Relaxed structures from a DFT study of one Re atom on free-standing monolayer 1H-WSe2 with one Se vacancy in the upper face

They can include metastable forms and reference structures, such as a clean host or a free molecule. Learned potentials proposed many of the starting structures, and made any amorphous part.

A slab (ReSe53W27, net moment 3 μB), relaxed in r2SCAN+rVV10:
81
Lattice="14.8463 8.5715 0 -14.8463 8.5715 0 0 0 17" pbc="T T F"
Re 13.049 7.537 5.811
Se 0.012 0.013 7.567
Se -1.661 2.894 7.747
Se 1.671 14.264 7.748
Se 1.67 2.839 7.802
Se -4.963 2.886 7.829
Se 4.957 2.866 7.848
Se -9.877 5.719 7.823
Se -3.3 5.729 7.844
Se 0.011 5.735 7.824
Se 9.895 5.717 7.81
Se -11.555 8.604 7.8
Se 8.237 8.585 7.836
Se 11.538 8.629 7.764
Se -3.296 11.42 7.836
Se 0.014 11.409 7.83
Se 3.307 11.427 7.844
Se -1.606 14.259 7.767
Se -6.594 5.731 7.853
Se 3.308 5.713 7.851
Se 6.6 5.721 7.857
Se -8.248 8.586 7.851
Se -4.949 8.579 7.862
Se -1.646 8.577 7.853
Se 1.662 8.573 7.854
Se 4.951 8.574 7.862
Se -6.596 11.433 7.857
Se 6.6 11.436 7.852
W -1.523 0.978 9.338
W 0.087 15.347 9.341
W 1.516 0.875 9.403
W -0.005 3.791 9.444
W -11.567 6.678 9.444
W 11.586 6.694 9.421
W -6.595 3.824 9.513
W -3.283 3.798 9.481
W 3.294 3.794 9.501
W 6.601 3.816 9.52
W -8.253 6.68 9.511
W -4.943 6.672 9.523
W -1.64 6.664 9.507
W 1.655 6.662 9.512
W 4.95 6.667 9.526
W 8.27 6.682 9.5
W -9.917 9.533 9.501
W -6.601 9.531 9.525
W -3.293 9.535 9.52
W 0.01 9.527 9.514
W 3.302 9.533 9.523
W 6.606 9.53 9.52
W 9.899 9.553 9.483
W -4.928 12.399 9.5
W -1.627 12.375 9.484
W 1.644 12.408 9.482
W 4.948 12.397 9.506
Se -1.588 2.771 11.106
Se 1.583 2.751 11.106
Se 9.967 5.759 11.134
Se -11.673 8.572 11.108
Se 11.688 8.607 11.051
Se -1.551 14.399 11.05
Se 1.604 14.39 11.108
Se -4.927 2.859 11.164
Se 4.934 2.853 11.178
Se -9.933 5.745 11.151
Se -6.603 5.725 11.183
Se -3.28 5.691 11.169
Se 0.005 5.673 11.152
Se 3.29 5.691 11.181
Se 6.622 5.727 11.178
Se -8.276 8.582 11.181
Se -4.943 8.58 11.189
Se -1.64 8.569 11.179
Se 1.653 8.569 11.183
Se 4.955 8.578 11.189
Se 8.287 8.584 11.171
Se -6.58 11.449 11.179
Se 6.598 11.444 11.178
Se -3.273 11.463 11.172
Se 0.009 11.454 11.165
Se 3.285 11.464 11.169

A slab (ReSe53W27, net moment 3 μB), relaxed in r2SCAN+rVV10:
81
Lattice="14.8463 8.5715 0 -14.8463 8.5715 0 0 0 17" pbc="T T F"
Re -0.001 2.075 5.81
Se -0.002 17.132 7.569
Se -11.515 8.57 7.749
Se 11.512 8.571 7.749
Se -1.7 2.844 7.766
Se 1.697 2.842 7.767
Se -3.314 5.724 7.838
Se -0.001 5.723 7.811
Se 3.311 5.724 7.838
Se -8.24 8.573 7.845
Se 8.237 8.573 7.845
Se -9.871 11.434 7.831
Se -0.001 11.424 7.849
Se 9.868 11.434 7.83
Se -4.959 14.273 7.825
Se -1.621 14.284 7.802
Se 1.62 14.283 7.802
Se 4.957 14.273 7.825
Se -6.601 5.717 7.854
Se 6.598 5.716 7.854
Se -4.947 8.576 7.864
Se -1.652 8.575 7.858
Se 1.65 8.574 7.858
Se 4.945 8.575 7.864
Se -6.591 11.424 7.855
Se -3.291 11.429 7.852
Se 3.289 11.429 7.852
Se 6.589 11.424 7.855
W -13.245 9.404 9.341
W 13.241 9.408 9.339
W -0.001 3.77 9.422
W -11.565 6.686 9.445
W 11.563 6.687 9.445
W 0.001 15.399 9.404
W -3.321 3.801 9.485
W 3.318 3.801 9.485
W -1.649 6.647 9.501
W 1.647 6.647 9.502
W -8.26 6.667 9.508
W -4.947 6.664 9.521
W 4.945 6.664 9.521
W 8.258 6.667 9.507
W -9.921 9.523 9.483
W -6.602 9.524 9.524
W -3.296 9.53 9.527
W -0.001 9.526 9.522
W 3.294 9.53 9.527
W 6.6 9.524 9.524
W 9.918 9.523 9.483
W -8.243 12.378 9.514
W -4.94 12.386 9.513
W -1.636 12.401 9.502
W 1.634 12.401 9.503
W 4.938 12.386 9.513
W 8.241 12.378 9.515
Se -1.607 2.725 11.052
Se 1.604 2.724 11.052
Se -0.001 5.639 11.136
Se -11.658 8.567 11.108
Se 11.656 8.568 11.107
Se -1.589 14.403 11.108
Se 1.588 14.403 11.109
Se -9.94 5.738 11.153
Se -6.61 5.715 11.18
Se -3.288 5.682 11.173
Se 3.286 5.682 11.173
Se 6.608 5.715 11.18
Se 9.939 5.738 11.152
Se -8.283 8.574 11.17
Se -4.949 8.57 11.19
Se -1.646 8.553 11.18
Se 1.644 8.553 11.18
Se 4.947 8.57 11.19
Se 8.281 8.574 11.17
Se -9.912 11.416 11.165
Se -6.592 11.435 11.184
Se 6.59 11.434 11.184
Se 9.91 11.416 11.165
Se -3.281 11.456 11.182
Se -0.001 11.451 11.18
Se 3.279 11.455 11.183

A slab (ReSe53W27, net moment 1 μB), relaxed in r2SCAN+rVV10:
81
Lattice="14.8463 8.5715 0 -14.8463 8.5715 0 0 0 17" pbc="T T F"
Se 0 -0.001 6.772
Se -1.652 2.881 6.823
Se 1.65 2.883 6.823
Se -11.524 8.56 6.823
Se 11.523 8.56 6.823
Se -1.672 14.271 6.822
Se 1.671 14.271 6.822
Se -4.948 2.856 6.873
Se 4.946 2.857 6.873
Se -9.88 5.704 6.868
Se -6.592 5.713 6.881
Se -3.301 5.718 6.878
Se -0.001 5.734 6.868
Se 3.298 5.719 6.878
Se 6.589 5.713 6.881
Se 9.878 5.704 6.868
Se -8.244 8.571 6.878
Se -4.95 8.571 6.887
Se -1.653 8.578 6.881
Se 1.651 8.578 6.881
Se 4.947 8.572 6.888
Se 8.242 8.57 6.878
Se -6.605 11.423 6.881
Se -3.305 11.425 6.877
Se -0.001 11.43 6.872
Se 3.302 11.425 6.877
Se 6.603 11.423 6.881
W 1.638 0.946 8.458
W -6.595 3.807 8.545
W -3.289 3.802 8.529
W -0.001 3.808 8.508
W 3.286 3.803 8.529
W 6.592 3.808 8.545
W -11.548 6.667 8.507
W -8.245 6.666 8.542
W -1.651 6.67 8.543
W 1.648 6.67 8.543
W 8.243 6.665 8.542
W 11.546 6.666 8.507
W -9.91 9.518 8.529
W -0.001 9.529 8.545
W 9.908 9.517 8.529
W 13.207 9.516 8.459
W -4.953 12.379 8.542
W -1.651 12.394 8.528
W 1.648 12.394 8.528
W 4.951 12.379 8.542
W -0.001 15.25 8.458
W -4.946 6.664 8.551
W 4.944 6.665 8.551
W -6.603 9.522 8.551
W -3.3 9.528 8.55
W 3.297 9.528 8.55
W 6.601 9.523 8.551
Se -4.935 2.848 10.199
Se -1.613 2.81 10.175
Se 1.612 2.812 10.175
Se 4.933 2.849 10.199
Se -9.908 5.721 10.195
Se -6.598 5.711 10.213
Se -3.291 5.699 10.208
Se -0.002 5.702 10.195
Se 3.288 5.701 10.208
Se 6.596 5.712 10.213
Se 9.907 5.72 10.195
Re -14.845 8.569 10.228
Se -11.605 8.562 10.175
Se -8.265 8.571 10.208
Se -4.95 8.571 10.216
Se -1.649 8.573 10.213
Se 1.646 8.574 10.213
Se 4.947 8.572 10.216
Se 8.263 8.571 10.207
Se 11.603 8.561 10.175
Se -6.603 11.43 10.213
Se -3.293 11.444 10.207
Se -0.001 11.445 10.198
Se 3.291 11.444 10.207
Se 6.6 11.43 10.213
Se -1.63 14.34 10.174
Se 1.628 14.34 10.175

A slab (ReSe53W27, net moment 3 μB), relaxed in r2SCAN+rVV10:
81
Lattice="14.8463 8.5715 0 -14.8463 8.5715 0 0 0 17" pbc="T T F"
Se -14.689 8.519 6.644
Se -11.327 8.493 6.659
Se 1.826 14.182 6.675
Se -9.751 5.646 6.813
Se 9.691 5.616 6.831
Se -0.003 5.949 6.827
Se 11.363 8.481 6.846
Se -4.918 2.847 6.907
Se 1.593 2.891 6.908
Se 4.908 2.87 6.894
Se -1.632 3.026 6.888
Se -6.52 5.715 6.887
Se 3.248 5.722 6.926
Se 6.498 5.691 6.936
Se -3.268 5.807 6.911
Se 4.923 8.549 6.92
Se 8.176 8.519 6.922
Se -8.171 8.57 6.871
Se -4.918 8.625 6.916
Se -1.662 8.693 6.934
Se 1.646 8.651 6.926
Se -6.649 11.414 6.928
Se 3.341 11.4 6.878
Se 6.643 11.385 6.89
Se -3.313 11.507 6.936
Se -0.024 11.504 6.906
Se -1.686 14.399 6.943
W -12.935 9.236 8.346
W -11.421 6.619 8.425
W 0.407 15.22 8.378
Re -0.43 1.63 8.506
W -8.188 6.655 8.524
W 13.174 8.166 8.498
W -9.875 9.489 8.508
W 1.702 12.421 8.519
W 4.999 12.364 8.528
W -6.569 3.806 8.557
W 3.249 3.793 8.558
W 6.532 3.782 8.593
W -3.327 3.897 8.57
W -0.059 4.19 8.55
W 11.164 6.547 8.568
W 8.156 6.601 8.601
W -4.919 6.72 8.576
W 1.624 6.743 8.592
W 4.876 6.661 8.607
W -1.622 6.789 8.592
W -6.59 9.519 8.581
W 3.312 9.548 8.583
W 6.567 9.499 8.583
W 9.809 9.518 8.573
W -3.312 9.613 8.605
W 0.003 9.624 8.592
W -5.022 12.385 8.601
W -1.651 12.477 8.576
Se 1.474 2.633 10.078
Se -1.536 14.579 10.093
Se -4.937 2.863 10.226
Se -1.647 2.973 10.211
Se -9.832 5.698 10.168
Se -6.568 5.721 10.217
Se -3.283 5.79 10.248
Se -11.495 8.461 10.176
Se -8.248 8.548 10.207
Se 11.425 8.525 10.247
Se -9.978 11.37 10.223
Se 6.618 11.428 10.222
Se 3.329 11.471 10.212
Se 0.021 11.556 10.228
Se 1.799 14.338 10.196
Se 3.223 5.677 10.256
Se 6.499 5.679 10.272
Se -0.004 5.899 10.334
Se 8.188 8.544 10.253
Se -4.941 8.609 10.263
Se 4.921 8.573 10.268
Se -1.651 8.689 10.265
Se 1.652 8.656 10.257
Se -6.659 11.398 10.262
Se -3.292 11.533 10.261
Se 9.729 5.638 10.356

A slab (ReSe53W27, net moment 3 μB), relaxed in r2SCAN+rVV10:
81
Lattice="14.8463 8.5715 0 -14.8463 8.5715 0 0 0 17" pbc="T T F"
Se 0.367 16.828 6.352
Se -1.815 3.252 6.602
Se 1.561 2.79 6.815
Se -11.357 8.523 6.778
Se 1.791 14.143 6.805
Se 4.948 2.866 6.929
Se -9.803 5.668 6.917
Se 3.267 5.712 6.936
Se -0.025 5.878 6.855
Se -6.575 5.736 6.998
Se 6.599 5.732 7.01
Se -3.362 5.822 6.97
Se 9.896 5.773 7.036
Se -8.185 8.591 6.97
Se -4.939 8.631 7.021
Se -1.682 8.648 7.01
Se 1.628 8.613 6.984
Se 4.941 8.558 6.979
Se 8.28 8.578 7.043
Se 3.324 11.387 6.958
Se 6.604 11.405 6.986
Se 9.829 11.416 6.977
Se -6.587 11.462 7.015
Se -0.043 11.464 6.991
Se -1.714 14.354 7.018
Se -3.291 11.5 7.052
Se 11.832 8.749 7.437
Re -0.674 1.385 7.724
W -0.093 3.963 8.441
W -13.103 9.241 8.359
W 0.208 15.28 8.409
W 3.236 3.761 8.548
W -11.492 6.645 8.509
W 6.562 3.807 8.646
W -3.411 3.87 8.577
W -8.238 6.68 8.63
W -1.653 6.704 8.627
W 1.61 6.669 8.608
W 4.901 6.654 8.638
W -9.898 9.515 8.586
W 3.296 9.517 8.646
W 1.669 12.368 8.602
W 4.954 12.371 8.625
W -6.619 3.823 8.662
W -4.952 6.723 8.683
W 8.235 6.674 8.713
W 6.568 9.51 8.665
W -6.595 9.552 8.678
W -3.309 9.581 8.703
W -0.013 9.568 8.665
W -4.967 12.431 8.704
W -1.624 12.475 8.681
W 11.434 6.671 8.813
W 9.837 9.609 8.755
W 13.52 8.492 9.529
Se -1.629 2.601 9.916
Se 1.504 2.675 10.031
Se -11.603 8.52 10.214
Se 1.696 14.343 10.191
Se 4.854 2.842 10.255
Se 3.227 5.635 10.254
Se -9.908 5.723 10.261
Se -6.619 5.743 10.323
Se -3.283 5.718 10.306
Se -0.023 5.68 10.276
Se 6.529 5.702 10.322
Se 4.908 8.545 10.321
Se -8.283 8.586 10.299
Se -1.648 8.591 10.331
Se 1.636 8.561 10.301
Se -6.645 11.447 10.341
Se 3.297 11.436 10.297
Se 6.57 11.433 10.318
Se 0.024 11.488 10.323
Se -1.503 14.53 10.328
Se -4.968 2.945 10.353
Se 9.81 5.686 10.437
Se -4.956 8.613 10.365
Se 8.17 8.594 10.375
Se -3.276 11.509 10.358
Se 11.272 8.524 10.648

A slab (ReSe53W27, net moment 3 μB), relaxed in r2SCAN+rVV10:
81
Lattice="14.8463 8.5715 0 -14.8463 8.5715 0 0 0 17" pbc="T T F"
Se -1.687 3.078 6.706
Se 1.761 14.21 6.724
Se -1.721 14.238 6.845
Se 1.587 2.837 6.919
Se -4.97 2.894 6.872
Se 4.903 2.865 6.949
Se -9.881 5.724 6.88
Se 3.291 5.704 6.918
Se 6.602 5.722 6.949
Se 9.897 5.737 6.94
Se -6.621 5.755 6.887
Se -3.344 5.823 6.868
Se -0.005 5.783 6.887
Se -11.622 8.586 6.903
Se -8.297 8.612 6.923
Se -4.995 8.633 6.912
Se -1.679 8.62 6.888
Se 1.656 8.579 6.889
Se 4.968 8.551 6.91
Se 8.269 8.587 6.924
Se 11.551 8.576 6.918
Se -3.322 11.45 6.928
Se -0.011 11.419 6.873
Se 3.338 11.388 6.858
Se 6.605 11.424 6.887
Se -6.625 11.464 6.945
Se 14.71 8.565 6.957
Re -1.785 1.325 8.438
W 0.081 14.999 8.407
W -6.61 3.844 8.548
W -3.316 3.909 8.51
W -0.09 3.863 8.524
W -1.675 6.725 8.546
W -0.004 9.532 8.549
W 1.687 12.35 8.503
W 4.952 12.378 8.539
W 3.274 15.215 8.518
W 1.539 0.906 8.587
W 3.231 3.81 8.59
W 6.568 3.82 8.613
W -8.265 6.689 8.563
W -4.986 6.723 8.561
W 1.649 6.691 8.565
W 4.936 6.666 8.594
W 8.266 6.691 8.609
W -9.972 9.516 8.59
W -3.322 9.549 8.58
W 3.313 9.519 8.556
W 6.607 9.534 8.574
W -6.64 9.555 8.597
W 9.924 9.58 8.557
W -4.96 12.413 8.61
W -1.631 12.392 8.563
W -3.279 15.203 8.614
W 14.215 8.286 9.822
Se 1.519 2.819 10.225
Se -4.945 2.927 10.203
Se -1.702 2.998 10.232
Se -6.62 5.741 10.226
Se -3.328 5.782 10.211
Se -0.026 5.757 10.205
Se -11.674 8.523 10.237
Se -8.305 8.58 10.249
Se -4.98 8.605 10.249
Se -1.656 8.603 10.23
Se 1.648 8.591 10.225
Se 4.952 8.582 10.242
Se 8.282 8.622 10.244
Se 11.632 8.627 10.235
Se 0.037 11.428 10.201
Se 3.31 11.425 10.207
Se -3.285 11.451 10.248
Se 6.597 11.452 10.22
Se 1.676 14.238 10.186
Se 4.927 14.288 10.201
Se 4.881 2.852 10.256
Se 3.263 5.714 10.253
Se 6.589 5.735 10.267
Se 9.901 5.738 10.29
Se -6.621 11.448 10.273
Se -1.588 14.303 10.294

A slab (ReSe53W27, net moment 3 μB), relaxed in r2SCAN+rVV10:
81
Lattice="14.8463 8.5715 0 -14.8463 8.5715 0 0 0 17" pbc="T T F"
Se -1.48 3.43 6.569
Se 11.136 8.137 6.568
Se -0.171 0.098 6.913
Se -4.833 2.789 6.903
Se 1.69 2.867 7.012
Se -9.907 5.719 7.02
Se -6.579 5.718 6.996
Se -3.297 5.887 6.955
Se 8.099 8.482 6.955
Se -11.577 8.596 6.988
Se -8.256 8.571 7.05
Se 3.295 11.434 7.05
Se 6.605 11.409 6.996
Se -1.639 14.244 7.011
Se 1.613 14.299 6.988
Se 3.305 5.721 7.082
Se 6.551 5.669 7.072
Se 0.072 5.846 7.071
Se -4.957 8.612 7.077
Se -1.634 8.635 7.072
Se 1.66 8.607 7.088
Se 4.909 8.557 7.077
Se -9.897 11.419 7.072
Se -6.625 11.401 7.088
Se -3.303 11.419 7.082
Se 0.008 11.432 7.071
Se -5.027 14.157 7.07
Re -2.436 1.405 7.36
W -3.128 3.937 8.501
W 9.872 9.31 8.5
W 1.552 0.944 8.621
W -6.54 3.775 8.605
W 0.018 3.834 8.64
W -3.312 15.209 8.639
W -0.044 15.326 8.62
W 3.299 3.799 8.731
W 8.201 6.645 8.706
W -11.598 6.695 8.653
W -8.24 6.65 8.682
W -4.942 6.668 8.69
W -1.655 6.718 8.706
W -9.929 9.503 8.707
W -6.626 9.509 8.747
W 6.6 9.516 8.69
W 3.298 9.554 8.747
W -1.642 12.385 8.73
W 1.651 12.418 8.707
W 4.966 12.381 8.682
W 1.688 6.71 8.761
W 4.941 6.653 8.754
W -3.292 9.537 8.754
W 0.011 9.549 8.756
W -4.968 12.326 8.761
W -8.265 12.358 8.756
W -1.229 0.709 9.175
Se -4.787 2.763 10.111
Se 1.591 2.796 10.326
Se -6.574 5.64 10.316
Se -9.925 5.729 10.323
Se -3.286 5.682 10.335
Se -11.676 8.572 10.326
Se 8.282 8.575 10.335
Se 6.674 11.444 10.316
Se -1.627 14.366 10.326
Se 1.583 14.397 10.325
Se -1.586 2.896 10.382
Se 0.005 5.713 10.353
Se 3.299 5.692 10.426
Se 6.595 5.702 10.416
Se -8.287 8.524 10.381
Se -4.958 8.544 10.392
Se 11.546 8.496 10.381
Se -1.641 8.58 10.415
Se 1.664 8.606 10.433
Se 4.968 8.592 10.392
Se -9.922 11.386 10.401
Se -6.621 11.398 10.432
Se -3.281 11.439 10.425
Se 0.023 11.471 10.401
Se 3.32 11.486 10.381
Se -4.945 14.281 10.353

A slab (ReSe53W27, net moment 3 μB), relaxed in r2SCAN+rVV10:
81
Lattice="14.8463 8.5715 0 -14.8463 8.5715 0 0 0 17" pbc="T T F"
Se -1.918 14.11 6.467
Se 0.019 0.089 6.566
Se 1.64 2.936 6.73
Se 11.535 8.6 6.735
Se -1.667 2.843 6.798
Se -4.963 2.868 6.839
Se -0.025 5.736 6.827
Se 3.28 5.733 6.833
Se 6.55 5.696 6.831
Se 9.791 5.681 6.763
Se 8.22 8.576 6.818
Se -6.644 11.386 6.836
Se -3.34 11.371 6.824
Se 0.037 11.437 6.844
Se -6.615 5.708 6.888
Se -3.314 5.705 6.86
Se -11.532 8.498 6.864
Se -4.979 8.545 6.873
Se -8.282 8.554 6.897
Se -1.669 8.571 6.851
Se 1.635 8.587 6.857
Se 4.934 8.58 6.857
Se -9.922 11.389 6.851
Se 3.291 11.445 6.903
Se 6.58 11.438 6.883
Se 1.678 14.288 6.884
Se 4.925 14.284 6.925
Re -0.302 15.252 8.014
W -3.321 15.211 8.328
W 1.633 0.982 8.373
W 13.3 9.446 8.387
W -1.665 12.43 8.411
W -3.289 3.775 8.5
W -0.01 3.793 8.451
W 3.272 3.809 8.477
W 6.573 3.794 8.505
W -4.952 6.649 8.544
W -1.662 6.663 8.515
W 1.628 6.667 8.505
W 4.926 6.662 8.51
W 8.216 6.661 8.473
W -9.951 9.506 8.546
W -6.62 9.513 8.54
W -3.319 9.505 8.521
W -0.026 9.536 8.515
W 3.29 9.516 8.534
W 6.597 9.513 8.521
W 9.905 9.51 8.459
W -4.987 12.372 8.464
W 8.252 12.366 8.539
W -8.252 6.655 8.569
W 1.643 12.406 8.571
W 4.947 12.379 8.576
W 3.311 15.201 8.659
W 0.639 16.242 9.84
Se 11.639 8.519 10.042
Se -1.6 14.418 9.978
Se -1.589 2.725 10.109
Se 1.6 2.814 10.104
Se 9.919 5.732 10.084
Se -3.297 11.473 10.118
Se 4.907 2.871 10.173
Se -6.582 5.691 10.219
Se -3.283 5.67 10.186
Se -0.014 5.678 10.154
Se 3.27 5.699 10.166
Se 6.588 5.709 10.161
Se -8.277 8.579 10.216
Se -4.958 8.566 10.203
Se -1.664 8.57 10.188
Se 1.619 8.567 10.182
Se 4.948 8.553 10.188
Se 8.279 8.551 10.153
Se -6.609 11.442 10.175
Se 3.29 11.392 10.216
Se 6.614 11.397 10.211
Se 9.927 11.379 10.168
Se -0.061 11.473 10.155
Se -9.84 5.694 10.27
Se -11.656 8.603 10.263
Se 1.877 14.149 10.534

A slab (ReSe53W27, net moment 3 μB), relaxed in r2SCAN+rVV10:
81
Lattice="14.8463 8.5715 0 -14.8463 8.5715 0 0 0 17" pbc="T T F"
Se 1.997 14.004 6.474
Se 0.219 16.886 6.469
Se -1.67 14.245 6.741
Se -1.749 3.061 6.842
Se -9.737 5.654 6.781
Se 9.792 5.677 6.808
Se -11.5 8.558 6.755
Se 3.414 11.283 6.795
Se 0.01 11.371 6.793
Se 1.544 2.788 6.881
Se -4.942 2.927 6.943
Se 4.896 2.851 6.881
Se -6.549 5.738 6.89
Se -0.027 5.737 6.931
Se 3.258 5.662 6.892
Se 6.567 5.691 6.901
Se -3.334 5.835 6.909
Se 1.653 8.537 6.86
Se 4.973 8.493 6.874
Se -8.238 8.583 6.856
Se -4.962 8.628 6.902
Se -1.668 8.594 6.895
Se 8.266 8.568 6.904
Se 11.548 8.603 6.887
Se -6.634 11.43 6.893
Se -3.306 11.443 6.866
Se 6.66 11.383 6.863
W 0.475 14.926 8.114
Re 13.535 8.015 8.333
W -13.295 9.319 8.352
W 1.75 12.291 8.397
W 3.378 15.142 8.35
W 3.214 3.745 8.544
W 11.353 6.587 8.507
W -8.217 6.674 8.517
W -9.93 9.488 8.501
W 0.018 9.535 8.521
W 3.328 9.46 8.521
W 6.593 9.489 8.548
W 4.992 12.336 8.479
W -4.966 12.403 8.541
W -1.596 12.411 8.452
W -6.612 3.836 8.567
W -0.094 3.823 8.594
W 6.553 3.789 8.557
W -3.355 4.007 8.628
W 4.915 6.615 8.562
W 8.235 6.645 8.563
W -1.677 6.726 8.589
W 1.651 6.675 8.558
W -4.962 6.752 8.588
W -6.631 9.541 8.558
W -3.304 9.579 8.563
W 9.862 9.563 8.601
W -2.02 1.573 8.76
Se -1.447 14.53 9.974
Se 1.529 2.62 10.12
Se -11.672 8.449 10.06
Se 3.335 11.389 10.142
Se 0.057 11.483 10.124
Se 1.778 14.212 10.058
Se 4.958 14.264 10.119
Se 3.251 5.646 10.223
Se 6.566 5.686 10.226
Se -6.622 5.752 10.23
Se 0.013 5.765 10.228
Se 4.943 8.526 10.217
Se -8.304 8.564 10.2
Se -1.633 8.648 10.226
Se 1.657 8.586 10.207
Se 8.221 8.568 10.238
Se -4.97 8.661 10.243
Se -9.97 11.372 10.195
Se -6.623 11.438 10.217
Se 6.58 11.413 10.201
Se -3.236 11.527 10.181
Se -4.999 2.929 10.262
Se -3.34 5.878 10.303
Se 11.473 8.568 10.263
Se -4.995 14.252 10.27
Se -1.655 3.171 10.531

A slab (ReSe53W27, net moment 3 μB), relaxed in r2SCAN+rVV10:
81
Lattice="14.8463 8.5715 0 -14.8463 8.5715 0 0 0 17" pbc="T T F"
Se 0.077 0.045 5.747
Se 1.625 2.852 7.801
Se -1.704 2.953 7.792
Se -11.565 8.554 7.802
Se 11.539 8.636 7.809
Se -1.599 14.246 7.809
Se 1.705 14.191 7.792
Se 4.932 2.848 7.874
Se -4.958 2.883 7.899
Se -6.596 5.719 7.886
Se 3.297 5.707 7.871
Se 6.603 5.71 7.875
Se 9.926 5.731 7.865
Se -3.321 5.751 7.886
Se -0.009 5.75 7.867
Se -8.256 8.574 7.871
Se -4.958 8.586 7.892
Se -1.653 8.584 7.888
Se 1.655 8.572 7.887
Se 4.957 8.557 7.892
Se 8.25 8.581 7.872
Se -6.601 11.435 7.875
Se -3.29 11.427 7.872
Se 0.017 11.408 7.899
Se 3.319 11.392 7.886
Se 6.608 11.42 7.888
Se 4.975 14.261 7.867
Re 14.634 8.449 8.01
W 1.575 0.911 9.357
W -1.726 1.142 9.466
W -0.043 3.813 9.495
W 3.26 3.791 9.523
W 6.59 3.805 9.538
W 4.95 6.646 9.547
W -8.247 6.673 9.54
W -1.663 6.684 9.55
W 1.655 6.666 9.54
W 8.26 6.677 9.531
W 11.629 6.715 9.477
W -9.934 9.5 9.523
W -6.616 9.536 9.547
W 9.9 9.527 9.542
W -4.934 12.388 9.531
W -1.646 12.382 9.543
W 4.956 12.362 9.55
W 0.125 15.077 9.467
W 3.281 15.2 9.495
W -6.606 3.819 9.56
W -3.298 3.854 9.56
W -4.961 6.685 9.561
W -3.301 9.537 9.555
W 0.004 9.513 9.56
W 3.308 9.505 9.561
W 6.609 9.516 9.555
W 1.688 12.36 9.56
Se 1.56 2.755 11.134
Se -11.681 8.546 11.133
Se 4.912 2.837 11.184
Se -4.945 2.864 11.212
Se -9.907 5.722 11.186
Se -6.612 5.727 11.224
Se -3.309 5.746 11.23
Se 0.001 5.703 11.186
Se 3.286 5.68 11.205
Se 6.615 5.706 11.204
Se 9.964 5.753 11.153
Se 4.961 8.546 11.219
Se -8.285 8.578 11.205
Se -4.965 8.595 11.219
Se -1.654 8.577 11.225
Se 1.653 8.554 11.224
Se 8.266 8.564 11.214
Se 11.627 8.597 11.173
Se -6.598 11.448 11.204
Se -3.297 11.449 11.214
Se 0.007 11.429 11.212
Se 3.322 11.405 11.23
Se 6.601 11.422 11.225
Se -1.589 14.342 11.173
Se -1.62 2.909 11.252
Se 1.709 14.286 11.253

A slab (ReSe53W27, net moment 1 μB), relaxed in r2SCAN+rVV10:
81
Lattice="14.8463 8.5715 0 -14.8463 8.5715 0 0 0 17" pbc="T T F"
Se 0.332 16.949 6.51
Se -1.669 3.197 6.838
Se 11.246 8.417 6.843
Se 1.663 2.895 7.03
Se -11.463 8.565 6.993
Se 1.694 14.215 6.995
Se -1.676 14.253 7.03
Se 4.947 2.874 7.108
Se -9.876 5.7 7.078
Se -6.61 5.737 7.116
Se 3.288 5.735 7.126
Se 6.565 5.716 7.134
Se -3.34 5.789 7.107
Se 0.011 5.782 7.111
Se -8.237 8.582 7.114
Se -4.967 8.6 7.143
Se -1.668 8.598 7.133
Se 1.636 8.592 7.139
Se 4.915 8.571 7.144
Se 8.164 8.568 7.108
Se -6.625 11.429 7.139
Se -3.324 11.426 7.125
Se -0.016 11.42 7.107
Se 3.294 11.412 7.115
Se 6.572 11.425 7.116
Se 9.849 11.455 7.077
Se -5.004 14.241 7.112
Re -1.563 0.905 7.406
W -13.264 9.47 8.553
W 0.012 15.322 8.556
W -3.326 3.833 8.719
W -0.029 3.811 8.71
W -11.567 6.677 8.676
W 11.531 6.687 8.71
W -9.918 9.528 8.746
W 9.865 9.535 8.721
W 1.635 12.395 8.747
W -6.621 3.821 8.767
W 3.274 3.803 8.757
W 6.573 3.815 8.8
W -8.267 6.676 8.774
W -4.973 6.691 8.796
W -1.663 6.685 8.782
W 1.643 6.684 8.798
W 4.925 6.667 8.81
W 8.224 6.668 8.784
W -6.621 9.534 8.808
W -3.313 9.543 8.809
W -0.018 9.542 8.799
W 3.279 9.537 8.809
W 6.566 9.531 8.797
W -4.969 12.376 8.798
W -1.657 12.403 8.756
W 4.93 12.392 8.775
W -1.051 0.621 9.527
Se 1.571 2.74 10.335
Se -11.688 8.582 10.317
Se -1.588 14.409 10.334
Se 1.569 14.402 10.318
Se 4.901 2.842 10.439
Se -4.942 2.853 10.387
Se -9.959 5.749 10.408
Se -6.627 5.718 10.449
Se -3.316 5.7 10.428
Se -0.011 5.684 10.419
Se 9.918 5.737 10.42
Se -8.301 8.574 10.447
Se 8.253 8.591 10.429
Se -0.012 11.476 10.439
Se 3.269 11.472 10.448
Se 6.58 11.451 10.449
Se -1.659 2.906 10.49
Se 3.268 5.683 10.46
Se 6.586 5.72 10.468
Se -4.967 8.585 10.474
Se -1.662 8.578 10.467
Se 1.627 8.585 10.473
Se 4.927 8.579 10.475
Se 11.508 8.553 10.486
Se -6.622 11.44 10.473
Se -3.289 11.469 10.459
